With r2SCAN meta-GGA, we obtain for an In atom (bonded to 5 O; to 6 O without the defect; 2.29 Å from the defect) at an O vacancy (charge +2; the missing O was bonded to 1 In and 2 Ga; nearest metals Ga at 1.8 Å, In at 2.3 Å, Ga at 2.7 Å, Ga at 2.8 Å and In at 3.2 Å) in a-InGaO (In:Ga = 1:1) (remark: not checked against measurements; a learned potential made the glass; includes a lasting rearrangement of the glass; without the cell's charged background, about 0.2 eV higher per unit of positive charge; with the core hole its sign may differ) an initial-state In 1s binding-energy shift (relative to its element's mean in the defect-free film) of 0.02 eV and an initial-state In 1s binding-energy shift (relative to the same atom without the defect) of 0.11 eV. Calculations on an In atom (with a share of the trapped electrons; neighbours O at 2.19, 2.24, 2.29 and 2.33 Å; H at 1.96 Å; nearest metal In at 2.93 Å; 1.81 Å from the defect) at an O vacancy holding one H (charge -1; as H on metal; the missing O was bonded to 2 In and 1 Zn; nearest metals In at 1.8 Å, In at 1.8 Å, Zn at 2.0 Å, Ga at 3.0 Å and Ga at 3.4 Å) in amorphous InGaZnO4 generated with a cooling rate of 3 K/ps with r2SCAN meta-GGA (remark: not checked against measurements; a learned potential made the glass; metals trap two of the electrons, and in HSE06 such forms are almost never as stable as charge +1; without the cell's charged background, about 0.2 eV higher per unit of positive charge; with the core hole its sign may differ) yield an initial-state In 1s binding-energy shift (relative to its element's mean in the defect-free film) of 0.66 eV and an initial-state In 1s binding-energy shift (relative to the same atom without the defect) of 0.56 eV. With r2SCAN meta-GGA, we obtain for an In atom (bonded to 6 O; 3.92 Å from the defect) at an O vacancy holding one H (charge +1; as H on metal; the missing O was bonded to 3 In and 1 Ga; nearest metals In at 2.1 Å, Ga at 2.1 Å, In at 2.4 Å, In at 2.6 Å and In at 3.3 Å) in a-InGaO (In:Ga = 2:1) (remark: not checked against measurements; a learned potential made the glass; without the cell's charged background, about 0.2 eV higher per unit of positive charge; with the core hole its sign may differ) an initial-state In 1s binding-energy shift (relative to its element's mean in the defect-free film) of 0.00 eV and an initial-state In 1s binding-energy shift (relative to the same atom without the defect) of 0.06 eV. Calculations on an In atom (bonded to 4 O; 3.71 Å from the defect) at interstitial H (charge -1; as H on metal; nearest metals In at 1.8 Å, In at 2.0 Å, In at 3.1 Å, In at 3.4 Å and In at 3.4 Å) in amorphous-phase In2O3 with r2SCAN meta-GGA (remark: not checked against measurements; a learned potential made the glass; usually not the lowest form at this charge; includes a lasting rearrangement of the glass; without the cell's charged background, about 0.2 eV higher per unit of positive charge; with the core hole its sign may differ) yield an initial-state In 1s binding-energy shift (relative to its element's mean in the defect-free film) of -0.33 eV and an initial-state In 1s binding-energy shift (relative to the same atom without the defect) of -0.07 eV. Calculations on an In atom (bonded to 5 O and 1 H; to 5 O without the defect; 2.10 Å from the defect) at an O vacancy holding one H (charge -1; as H on metal; the missing O was bonded to 4 In; nearest metals In at 2.0 Å, In at 2.1 Å, In at 2.2 Å, In at 2.8 Å and Ga at 3.3 Å) in amorphous In-Ga oxide (In:Ga = 1:2) with r2SCAN meta-GGA (remark: not checked against measurements; a learned potential made the glass; metals trap two of the electrons, and in HSE06 such forms are almost never as stable as charge +1; without the cell's charged background, about 0.2 eV higher per unit of positive charge; with the core hole its sign may differ) yield an initial-state In 1s binding-energy shift (relative to its element's mean in the defect-free film) of -0.23 eV and an initial-state In 1s binding-energy shift (relative to the same atom without the defect) of -0.04 eV. With r2SCAN meta-GGA, we obtain for an In atom (bonded to 6 O; 2.85 Å from the defect) at interstitial H (charge -1; as H on metal; nearest metals In at 1.8 Å, In at 2.1 Å, In at 2.8 Å, In at 2.8 Å and In at 2.8 Å) in a-In–Ga–Zn–O with cation ratio In:Ga:Zn = 10:1:1 (remark: not checked against measurements; a learned potential made the glass; usually not the lowest form at this charge; without the cell's charged background, about 0.2 eV higher per unit of positive charge; with the core hole its sign may differ) an initial-state In 1s binding-energy shift (relative to its element's mean in the defect-free film) of -0.14 eV and an initial-state In 1s binding-energy shift (relative to the same atom without the defect) of 0.10 eV. Calculations on an In atom (bonded to 5 O; 3.88 Å from the defect) at an O vacancy holding one H (charge +1; as H on metal; the missing O was bonded to 1 In, 1 Ga and 1 Zn; nearest metals Ga at 1.7 Å, Zn at 1.9 Å, In at 2.9 Å, Zn at 3.5 Å and Ga at 3.5 Å) in amorphous In-Ga-Zn oxide (In:Ga:Zn = 1:2:1) with r2SCAN meta-GGA (remark: not checked against measurements; a learned potential made the glass; includes a lasting rearrangement of the glass; without the cell's charged background, about 0.2 eV higher per unit of positive charge; with the core hole its sign may differ) yield an initial-state In 1s binding-energy shift (relative to its element's mean in the defect-free film) of 0.36 eV and an initial-state In 1s binding-energy shift (relative to the same atom without the defect) of 0.01 eV. With r2SCAN meta-GGA, we obtain for an In atom (bonded to 6 O; 3.81 Å from the defect) at an O vacancy (charge +2; the missing O was bonded to 1 In and 2 Ga; nearest metals Ga at 1.7 Å, Ga at 2.1 Å, In at 2.8 Å, Zn at 3.0 Å and Ga at 3.4 Å) in amorphous In-Ga-Zn oxide (In:Ga:Zn = 1:4:1) (remark: not checked against measurements; a learned potential made the glass; without the cell's charged background, about 0.2 eV higher per unit of positive charge; with the core hole its sign may differ) an initial-state In 1s binding-energy shift (relative to its element's mean in the defect-free film) of -0.37 eV and an initial-state In 1s binding-energy shift (relative to the same atom without the defect) of -0.09 eV.